Q: What does r2SCAN meta-GGA give for the C11b MoSi2 (112)[1-10] symmetric tilt GB with Mo on Si sites (1.22 solute atoms/nm²)?
A: The nearest-neighbour Mo–Si spacing (minimum) is 2.39 angstrom, the nearest-neighbor Mo-Mo distance (shortest) is 2.59 angstrom, the Bader-analysis charge state of the molybdenum solute (negative = electrons gained) is 0.36 e and the grain boundary expansion relative to the clean boundary, measured along the boundary normal is 0.02 angstrom.

Task: estimate the r2SCAN meta-GGA result for P substituting for Ti at the coherent interface of C54 TiSi2(001) with O-terminated α-quartz SiO2(0001) (one solute atom per 0.59 nm², matched at 1:1 surface cells, rotated by 0.1°, SiO2 strained by -2.9% and -3.4%, with a the shortest axis and c the longest) (remark: this method missed its lab check; an idealized interface, with no sites tried inside the SiO2; the host has moments that may be an artifact; the conductor would break within itself first; the fracture surfaces are metastable; the bare oxygen-rich face may have a lower form).
Answer: Δ(2γ_int) per solute atom in the Rice-Wang model, solute on the TiSi2 fracture surface (negative = embrittling) -3.04 eV and W_sep(segregated) − W_sep(clean) per unit area, solute on the TiSi2 fracture surface -0.83 J/m2

Task: estimate the r2SCAN meta-GGA result for polar Pca2₁ HfO2 containing Be on 3.12% of cation sites together with compensating O-site vacancies on 1.56% of O sites (unstressed, disorder represented by a single Hf31BeO63 quasirandom cell) (remark: not checked against measurements).
Answer: a-axis lattice parameter 5.248 angstrom, unit-cell edge b 5.045 angstrom and c-axis length 5.049 angstrom

Q: What does HSE06 ΔSCF on r2SCAN+rVV10 geometries give for a Si atom (in Cl4HOSi2; bonded to O, Cl and Si, and to O of the surface) of the adsorbed product of the step O-Si(SiCl3)Cl2* + H2O → O-Si(SiCl3)Cl(OH)* + HCl (earlier: Si2Cl6 binds at O-H and loses Cl as HCl; SiCl3 = trichlorosilyl) on α-cristobalite SiO2(101) slab with single (Q3) silanols at a coverage of 4.9 nm⁻² (surface concentration Γ = 0.61 nm⁻²) (remark: its lab check passed, but had no case like this; the product may have lower forms)?
A: The BE(Si 2p3/2) relative to E_vac of the surface prior to adsorption (single-line experimental calibration) is 108.43 eV and the silicon 2p3/2 core-electron binding energy shift (ΔCEBE) from the same level in the substrate is -0.26 eV.

Q: What does r2SCAN meta-GGA give for the N-H pair (N_O–H_i) in cubic Y2O3 (No. 206) (charge-state-specific ground-state geometry) (remark: the pair may not be bound; not checked against measurements)?
A: The (2−/0) CTL above the VBM is 3.71 eV, the linear pressure coefficient of ε(0/-2) − E_VBM is 14 meV/GPa and the linear pressure coefficient of E_CBM − ε(0/-2) is 13 meV/GPa.

Q: What does r2SCAN meta-GGA give for an In atom (bonded to 5 O at 2.01 to 2.28 Å) in amorphous InGaZnO4 (defect-free, quenched sample 2) (remark: such values missed their lab check, which had only other elements; a learned potential made the glass; the sign means little, as η is near 1)?
A: The ¹¹⁵In NQCC (C_Q) is -207 MHz and the asymmetry parameter of the nuclear quadrupole interaction is 0.90.

Q: What does r2SCAN on r2SCAN+rVV10 geometries give for a free-standing (001) film of 6 cation layers cut from θ (C2/m) Al2O3 (indexed on a 11.8 × 2.9 × 5.6 Å cell, 2×1 cell, with 1 × (3 O replaced by 2 N) on each face per 34 Å² cell) (remark: not checked against measurements)?
A: The surface formation energy (mean of both faces, relative to the crystal and free NH3 and H2O at 0 K) is 4.68 J/m2, the energy relative to the bulk α (corundum, R-3c) phase and free NH3 and H2O at 0 K is 886.9 meV per cation, the energy of the crystal that it was cut from relative to the bulk α (corundum, R-3c) phase is 54.6 meV per cation, the reaction energy per 3 O replaced by 2 N in the bare film, consuming NH3 and releasing H2O (negative if favorable) is 4.645 eV and the vacuum-level difference ΔE_vac between the two sides (absolute value) is 0.00 eV.

Q: What does r2SCAN-D4//PBE0-D3(BJ) give for the gas-phase reaction CoCl(CO)4 → Co(CO)4 + Cl (remark: a ground state's spin is unsure)?
A: The bond dissociation enthalpy at 298 K is 245.4 kJ mol⁻¹.

Q: What does r2SCAN meta-GGA give for SiGe (F-43m) with In on 6.25% of the Si sites (1.5×10²¹ cm⁻³) (ordered alloy, periodic array of neutral dopants, at the undoped r2SCAN lattice, no spin-orbit coupling) (remark: the same calculation in HSE06 missed its lab check)?
A: The hole optical mass from rigid-band filling of the pure host to the same carrier concentration is 0.347 m_0 and the unscreened plasma frequency ħω_p (rigid-band model of the undoped host, same hole density) is 2.41 eV.

Q: What does rev-vdW-DF2 on r2SCAN+rVV10 geometries give for single W atom on freestanding pristine monolayer 1H-MoS2 (remark: the same calculation in r2SCAN+rVV10 missed its lab check)?
A: The saddle-point energy for passing through, measured from the free-atom limit is -1.00 eV.

Q: What does RPBE give for the Rh2Si-terminated MnP-type RhSi(101) / 7 atomic planes of N-terminated rock-salt TiN(111) / Rh2Si-terminated MnP-type RhSi(101) junction (bottom-to-top order, 4:14:4 commensurate interface supercell (surface cells per layer), max. strain 3.8%, layer-to-layer twist of close-packed rows 8°, then 8°, top and bottom electrodes aligned) (remark: the same calculation in r2SCAN missed its lab check; an idealized interface; a lower structure may exist)?
A: The W_adh of the upper RhSi on TiN is 1.27 J/m2.

Q: What does transition-state theory on ωB97M-V//r2SCAN+rVV10 give for the reaction [C4H11O3P]* + Ru(tmm)(CO)3 → [C4H11O3P]Ru(tmm)(CO)2* + CO (Ru(tmm)(CO)3 = tricarbonyl(trimethylenemethane)ruthenium) at a full inhibitor layer of butylphosphonic acid (bound by BuPO3H2 + OH* → PC4H10O3* + H2O; 4.5 per nm²) on hydroxylated monoclinic ZrO2(-111) facet bearing 4.5 bridging OH groups per square nanometer (1.33 nm² supercell, gas pressure 10 Pa) (remark: not checked against measurements; an unconfirmed saddle; the reference layer relaxed to a lower form; the separated products may be too high; with estimated vibrations)?
A: The log₁₀ of the net reaction rate per surface site (s⁻¹) at 150 °C, side reactions ignored is -16.6, the log₁₀ of the net reaction rate per surface site (s⁻¹) at 250 °C, side reactions ignored is -13.4 and the log₁₀ of the net reaction rate per surface site (s⁻¹) at 350 °C, side reactions ignored is -11.2.

Q: What does LC-ωPBE-D3(BJ)/SMD//B3LYP-D4 give for Si-O bond breaking by H2O, with assistance from H3PO4, in the water-solvated Si(OH)3-OSiH3 cluster model of SiO2 (associative pathway, 3 additional explicit waters, etchant concentration 1 mol/L) (remark: this method missed its lab check)?
A: The G_rel of the product complex (25 °C, reference: infinitely separated reactants) is 19.9 kJ mol⁻¹.

Task: estimate the HSE06 (partly with r2SCAN force constants) + T-matrix and Boltzmann transport result for As on Si's site in diamond cubic Si (Fd-3m) (charge +1, no free-carrier scattering, 1e20 defects/cm³) (remark: the same calculation in r2SCAN missed its lab check on dopants that give free carriers).
Answer: relative lowering of the 300 K lattice thermal conductivity 39 % and additional thermal resistivity at 300 K 3.6 m K/kW

Task: estimate the r2SCAN meta-GGA result for an In atom (bonded to 6 O; 2.68 Å from the defect) at interstitial H (charge +1; as a hydroxyl; nearest metals Zn at 2.4 Å, In at 2.5 Å, In at 2.7 Å, Ga at 3.0 Å and In at 3.0 Å) in non-crystalline In–Ga–Zn oxide with [In]:[Ga]:[Zn] = 3:1:2 (remark: not checked against measurements; a learned potential made the glass; without the cell's charged background, about 0.2 eV higher per unit of positive charge; with the core hole its sign may differ).
Answer: initial-state indium 1s core-electron binding energy minus its mean value in the film without defects -0.19 eV and initial-state contribution to the In 1s binding energy shift, referenced to the same atom with no defect present 0.18 eV

Q: What does rev-vdW-DF2 give for CH2CHCHCH2 adsorbed on Si-terminated C54-TiSi2(111)?
A: The nearest-neighbour C_ads–Si_surf distance is 1.92 angstrom and the maximum C-C bond length within the adsorbate is 1.49 angstrom.